Calculated properties

- gaseous Ru(CO)4(PH3)⁻, doublet, anion of: tetracarbonyl(phosphine)ruthenium: ωB97X-D3(BJ) (remark: the ion is at best metastable) ∠(C–Ru–P)_max 120 deg